{"formula": "CNC(CH2)NC adsorbed on Ru(0001) precovered with 3.9 N per nm²", "case": "1.02 nm² cell", "xc": "rev-vdW-DF2", "remark": "the layer rearranges into a higher form than its reference, and a lower one may exist; the search may have missed a lower arrangement of the layer", "minimum bond length from adsorbed-species carbon to surface ruthenium [Å]": 2.01, "minimum bond length from adsorbed-species nitrogen to surface ruthenium [Å]": 2.17, "maximum C–N bond distance in the adsorbate [Å]": 1.40, "C–C bond length in the adsorbate [Å]": 1.45, "C-H bond length of the adsorbed species [Å]": 1.09}